Calculated properties

According to DFT-PBEsol, a neutral W-on-Ta antisite in TaWN2 in P3m1 (under -1.2% of biaxial strain in the (0001) plane, 36-atom cell) has an average displacement of first-nearest-neighbor atoms away from the defect site of -0.005 Å and a largest displacement of a host atom of 0.012 Å.
At the DFT-r2SCAN level, a Pb-on-Sb substitution in cuprostibite (dicopper antimonide) (doped with 25% lead) shows a length of lattice vector a of 3.998 Å, a length of lattice vector c of 6.145 Å, an average distance from the dopant site to its 9 nearest neighbors of 2.811 Å and a relative variation of the volume per atom of 1.321 %.
According to DFT (LDA), ZrTiSi4 in Amm2 has a heat of formation of -0.71 eV/atom.
According to DFT (LDA), AuCu3-type LuGa3(111) (12.0 Å thick) has a mean density of states in a window of roughly ±0.2 eV centred on EF of 0.378 states/eV per atom.
At the WC level, intermetallic Cu6Zn(11-20) in No. 166 (6.4 Å thick) shows a work function Φ of 4.31 eV.
At the r2SCAN+D3(BJ) level, Hf3ZrTe5Se3 in No. 8 shows a mean Te–neighbor distance (3 nearest neighbors) of 2.881 Å.
At the DFT-PBEsol level, TiGeSi(001) in No. 15 (4.4 Å thick) shows a mean density of states in a window of roughly ±0.2 eV centred on EF of 0.764 states/eV per atom.
At the DFT-PBEsol level, FeCoB2 (iron cobalt boride) in No. 31 shows a net spin moment of 0.26 Bohr magnetons per atom.
At the DFT-r2SCAN level, a vanadium-on-Hf substitution in HfZrTiN3 (hafnium zirconium titanium nitride) in No. 156 (1 in every 4 substituted) shows a mean density of states in a window of roughly ±0.4 eV centred on EF of 0.387 states/eV per atom.
According to PBE+D3(BJ), a N-on-Se substitution (next to 3 In) in InGaSeTe in No. 156 (1 in every 8 substituted) has a length of lattice vector a of 3.998 Å, a length of lattice vector c of 16.70 Å, an average distance from the dopant site to its 3 nearest neighbors of 2.145 Å and a relative variation of the volume per atom of -3.635 %.
According to DFT-PBE, the (0001) surface of Pt2Ga3 in P-3m1 (10.4 Å film) (remark: doubtful: it includes the strain energy of another functional's geometry) has a surface energy γ of 1.08 J/m^2.
According to BLYP, the (001) surface of Li2Pt3B in P4332 (5.1 Å film) has a mean density of states in a window of roughly ±0.2 eV centred on EF of 0.314 states/eV per atom.
According to DFT (LDA), intermetallic CoCuAl2(110) in No. 67 (8.5 Å thick) (remark: doubtful: it includes the strain energy of another functional's geometry) has a surface energy γ of 1.87 J/m^2.
According to PBE+D3(BJ), a Bi-on-Se substitution in InGa3SeS3 in No. 156 (1 in every 4 substituted) has a length of lattice vector a of 3.700 Å, a length of lattice vector c of 16.18 Å, an average distance from the dopant site to its 3 nearest neighbors of 2.750 Å and a relative variation of the volume per atom of 2.037 %.
At the DFT-PBEsol level, N substituting for O in HfGeO4 in I41/a (1 in 16) shows a length of lattice vector a of 4.868 Å, a length of lattice vector c of 10.51 Å, a mean distance between the dopant and the closest atom of 1.825 Å and a relative variation of the volume per atom of 0.836 %.
According to DFT-PBE, a neutral Nb vacancy in Li2TaNbO6 in R3 (40-atom cell) has an average displacement of first-nearest-neighbor atoms away from the defect site of 0.280 Å and a largest displacement of a host atom of 0.808 Å.